According to HSE06 on r2SCAN geometries, an O atom (bonded to 4 Zn; 3.45 Å from the defect) at interstitial H (charge -1; as a hydroxyl; nearest metals Zn at 2.4 Å, Zn at 2.5 Å, Zn at 2.6 Å, Zn at 2.6 Å and Zn at 2.8 Å) in amorphous Ga-Zn oxide (Ga:Zn = 1:5) (remark: such values missed their lab check; a learned potential made the glass; it may ionize in a larger cell; metals trap two of the electrons, and in HSE06 such forms are almost never as stable as charge +1; includes a lasting rearrangement of the glass) has a ¹⁷O C_Q of -2.71 MHz.
At the LAK on r2SCAN geometries level, an O atom (bonded to 4 In at 2.09 to 2.35 Å) in amorphous In2O3 (a-In2O3) (undefected host, quenched structure no. 6) (remark: such values missed their lab check; a learned potential made the glass) shows a ¹⁷O C_Q of -1.68 MHz.
According to LAK on r2SCAN geometries, an O atom (bonded to 3 In and 1 Ga; to 3 In without the defect; 3.94 Å from the defect) at an O vacancy (charge +2; the missing O was bonded to 1 In and 2 Ga; nearest metals In at 2.3 Å, Ga at 2.3 Å, Ga at 2.4 Å, In at 2.9 Å and In at 3.4 Å) in amorphous InGaZnO_x (In/Ga/Zn molar ratio 3/2/1) (remark: such values missed their lab check; a learned potential made the glass; includes a lasting rearrangement of the glass) has a ¹⁷O C_Q of -1.80 MHz.
According to DFT (r2SCAN), an O atom (bonded to 2 In and 2 Zn; 3.95 Å from the defect) at an O vacancy (charge 0; the missing O was bonded to 1 In, 2 Ga and 1 Zn; nearest metals In at 1.6 Å, Ga at 1.7 Å, Ga at 2.3 Å, Zn at 2.8 Å and Ga at 3.4 Å) in amorphous In-Ga-Zn oxide (In:Ga:Zn = 2:3:1) (remark: such values missed their lab check; a learned potential made the glass) has a ¹⁷O C_Q of 1.33 MHz and an asymmetry parameter η of the electric field gradient tensor of 0.10.
At the DFT (r2SCAN) level, an O atom (bonded to 2 In and 1 Ga; 1.49 Å from the defect) at interstitial H (charge +1; as a hydroxyl; nearest metals Zn at 2.4 Å, Zn at 2.5 Å, In at 2.5 Å, Ga at 2.7 Å and In at 2.7 Å) in amorphous InGaZnO_x (In/Ga/Zn molar ratio 2/1/3) (remark: such values missed their lab check; a learned potential made the glass; includes a lasting rearrangement of the glass) shows a ¹⁷O C_Q of 2.32 MHz and an asymmetry parameter η of the electric field gradient tensor of 0.58.
At the HSE06 on r2SCAN geometries level, an O atom (bonded to 1 In and 2 Ga; to 2 In and 2 Ga without the defect; 3.93 Å from the defect) at interstitial H (charge -1; as a hydroxyl; nearest metals Ga at 2.5 Å, In at 2.6 Å, In at 2.7 Å, Ga at 2.8 Å and In at 3.5 Å) in In-Ga-O in the amorphous phase (In:Ga at. ratio 2:1) (remark: such values missed their lab check; a learned potential made the glass; it may ionize in a larger cell; metals trap two of the electrons, and in HSE06 such forms are almost never as stable as charge +1) shows a ¹⁷O C_Q of 4.15 MHz.
At the LAK on r2SCAN geometries level, an O atom (bonded to 3 Ga; 3.56 Å from the defect) at an O vacancy holding one H (charge -1; as H on metal; the missing O was bonded to 2 Ga and 1 Zn; nearest metals Zn at 1.7 Å, Ga at 1.7 Å, Ga at 2.1 Å, Zn at 3.4 Å and Ga at 3.5 Å) in Ga-Zn-O in the amorphous phase (Ga:Zn at. ratio 1:1) (remark: such values missed their lab check; a learned potential made the glass; metals trap two of the electrons) shows a ¹⁷O C_Q of 4.18 MHz.
At the LAK on r2SCAN geometries level, an O atom (bonded to 1 In and 2 Ga; to 2 In and 2 Ga without the defect; 3.08 Å from the defect) at an O vacancy holding one H (charge -1; as H on metal; the missing O was bonded to 1 In and 2 Zn; nearest metals Zn at 1.7 Å, Zn at 1.9 Å, In at 2.3 Å, Ga at 3.3 Å and Ga at 3.7 Å) in amorphous In-Ga-Zn oxide (In:Ga:Zn = 1:2:1) (remark: such values missed their lab check; a learned potential made the glass; metals trap two of the electrons, and in HSE06 such forms are almost never as stable as charge +1) shows a ¹⁷O C_Q of 3.45 MHz.
According to LAK on r2SCAN geometries, an O atom (neighbours Ga at 1.82 Å (which has 3 O), Ga at 1.86 Å (5 O), Zn at 2.02 Å (5 O); 2.86 Å from the defect) at interstitial H (charge -1; as H on metal; nearest metals Ga at 1.6 Å, Zn at 1.8 Å, Ga at 2.8 Å, Ga at 2.9 Å and In at 3.1 Å) in amorphous InGaZnO_x (In/Ga/Zn molar ratio 1/4/1) (remark: such values missed their lab check; a learned potential made the glass; usually not the lowest form at this charge; includes a lasting rearrangement of the glass; the sign means little, as η is near 1) has a ¹⁷O C_Q of 4.87 MHz and an asymmetry parameter η of the electric field gradient tensor of 0.94.
According to HSE06 on r2SCAN geometries, an O atom (bonded to 1 Ga and 3 Zn; 2.58 Å from the defect) at interstitial H (charge +1; as a hydroxyl; nearest metals Ga at 2.4 Å, Zn at 2.5 Å, Ga at 2.7 Å, Zn at 2.8 Å and In at 2.9 Å) in amorphous InGaZnO_x (In/Ga/Zn molar ratio 1/1/2) (remark: such values missed their lab check; a learned potential made the glass) has a ¹⁷O C_Q of -2.13 MHz.
At the DFT (r2SCAN) level, an O atom (bonded to 2 In and 1 Ga; 3.94 Å from the defect) at interstitial H (charge +1; as a hydroxyl; nearest metals Ga at 2.3 Å, In at 2.4 Å, In at 2.6 Å, Ga at 2.7 Å and In at 2.9 Å) in amorphous In-Ga oxide (In:Ga = 1:2) (remark: such values missed their lab check; a learned potential made the glass) shows a ¹⁷O C_Q of 6.10 MHz and an asymmetry parameter η of the electric field gradient tensor of 0.08.
At the r2SCAN with semicore states level, an O atom (bonded to 1 In and 2 Ga at 1.83 to 2.12 Å) in amorphous InGaZnO_x (In/Ga/Zn molar ratio 4/1/1) (undefected host, quenched structure no. 5) (remark: such values missed their lab check; a learned potential made the glass) shows a ¹⁷O C_Q of 3.89 MHz.
According to LAK on r2SCAN geometries, an O atom (bonded to 1 In and 2 Zn; to 1 In and 3 Zn without the defect; 1.69 Å from the defect) at interstitial H (charge -1; as a hydroxyl; nearest metals Zn at 2.4 Å, Zn at 2.4 Å, In at 2.6 Å, Zn at 2.7 Å and In at 2.9 Å) in In-Zn-O in the amorphous phase (In:Zn at. ratio 1:5) (remark: such values missed their lab check; a learned potential made the glass; it may ionize in a larger cell; metals trap two of the electrons, and in HSE06 such forms are almost never as stable as charge +1) has a ¹⁷O C_Q of -3.04 MHz.
At the HSE06 on r2SCAN geometries level, an O atom (bonded to 2 Ga and 1 Zn; 3.02 Å from the defect) at interstitial H (charge +1; as a hydroxyl; nearest metals Ga at 2.3 Å, Ga at 2.4 Å, Ga at 2.6 Å, Zn at 2.6 Å and Ga at 3.1 Å) in Ga-Zn-O in the amorphous phase (Ga:Zn at. ratio 5:1) (remark: such values missed their lab check; a learned potential made the glass; the sign means little, as η is near 1) shows a ¹⁷O C_Q of 5.30 MHz.
At the LAK on r2SCAN geometries level, an O atom (bonded to 1 In, 1 Ga and 1 Zn; 2.32 Å from the defect) at an O vacancy holding one H (charge -1; as H on metal; the missing O was bonded to 1 In, 1 Ga and 1 Zn; nearest metals Zn at 1.7 Å, In at 1.9 Å, Ga at 2.3 Å, Ga at 2.6 Å and Ga at 3.1 Å) in amorphous InGaZnO4 (remark: such values missed their lab check; a learned potential made the glass; it may ionize in a larger cell; metals trap two of the electrons, and in HSE06 such forms are almost never as stable as charge +1) shows a ¹⁷O C_Q of 5.18 MHz.
According to HSE06 on r2SCAN geometries, an O atom (bonded to 2 In, 1 Ga and 1 Zn; 3.41 Å from the defect) at interstitial H (charge -1; as H on metal; nearest metals In at 1.8 Å, In at 1.9 Å, In at 3.1 Å, In at 3.3 Å and Ga at 3.4 Å) in amorphous InGaZnO_x (In/Ga/Zn molar ratio 3/1/1) (remark: such values missed their lab check; a learned potential made the glass; usually not the lowest form at this charge) has a ¹⁷O C_Q of -2.17 MHz.
At the LAK on r2SCAN geometries level, an O atom (bonded to 3 In and 1 Zn at 2.06 to 2.21 Å) in In-Zn-O in the amorphous phase (In:Zn at. ratio 5:1) (undefected host, quenched structure no. 5) (remark: such values missed their lab check; a learned potential made the glass) shows a ¹⁷O C_Q of 2.54 MHz.
At the LAK on r2SCAN geometries level, an O atom (bonded to 1 In and 3 Zn; 3.48 Å from the defect) at an O vacancy holding one H (charge +1; as H on metal; the missing O was bonded to 1 In and 3 Zn; nearest metals In at 1.8 Å, Zn at 2.1 Å, Zn at 2.2 Å, Zn at 2.2 Å and In at 3.3 Å) in In-Zn-O in the amorphous phase (In:Zn at. ratio 1:3) (remark: such values missed their lab check; a learned potential made the glass) shows a ¹⁷O C_Q of -2.24 MHz.
According to HSE06 on r2SCAN geometries, an O atom (bonded to 1 In and 2 Ga; 3.52 Å from the defect) at interstitial H (charge +1; as a hydroxyl; nearest metals Ga at 2.3 Å, Ga at 2.5 Å, In at 2.8 Å, Ga at 2.8 Å and In at 3.3 Å) in In-Ga-O in the amorphous phase (In:Ga at. ratio 1:5) (remark: such values missed their lab check; a learned potential made the glass; includes a lasting rearrangement of the glass) has a ¹⁷O C_Q of 4.37 MHz.
According to LAK on r2SCAN geometries, an O atom (bonded to 4 In at 2.08 to 2.19 Å) in amorphous In-Zn oxide (In:Zn = 2:1) (defect-free, quenched sample 8) (remark: such values missed their lab check; a learned potential made the glass) has a ¹⁷O C_Q of -2.29 MHz.
According to LAK on r2SCAN geometries, an O atom (bonded to 3 Ga; 3.20 Å from the defect) at interstitial H (charge -1; as H on metal; nearest metals Ga at 1.6 Å, Zn at 1.9 Å, Ga at 3.0 Å, Ga at 3.3 Å and Ga at 3.6 Å) in Ga-Zn-O in the amorphous phase (Ga:Zn at. ratio 2:1) (remark: such values missed their lab check; a learned potential made the glass; usually not the lowest form at this charge; includes a lasting rearrangement of the glass) has a ¹⁷O C_Q of 5.07 MHz.
At the HSE06 on r2SCAN geometries level, an O atom (bonded to 4 In; 3.27 Å from the defect) at an O vacancy holding one H (charge -1; as H on metal; the missing O was bonded to 4 In; nearest metals In at 1.7 Å, In at 2.3 Å, In at 2.4 Å, In at 2.7 Å and In at 3.2 Å) in In-Ga-O in the amorphous phase (In:Ga at. ratio 3:1) (remark: such values missed their lab check; a learned potential made the glass; it may ionize in a larger cell; metals trap two of the electrons, and in HSE06 such forms are almost never as stable as charge +1) shows a ¹⁷O C_Q of 2.69 MHz.
According to r2SCAN with semicore states, an O atom (bonded to 1 Ga and 2 Zn at 1.81 to 1.91 Å) in Ga-Zn-O in the amorphous phase (Ga:Zn at. ratio 1:2) (undefected host, quenched structure no. 5) (remark: such values missed their lab check; a learned potential made the glass) has a ¹⁷O C_Q of 4.63 MHz.
At the r2SCAN with semicore states level, an O atom (bonded to 1 In and 2 Zn at 1.90 to 2.09 Å) in amorphous In-Zn oxide (In:Zn = 1:2) (defect-free, quenched sample 4) (remark: such values missed their lab check; a learned potential made the glass) shows a ¹⁷O C_Q of 4.55 MHz.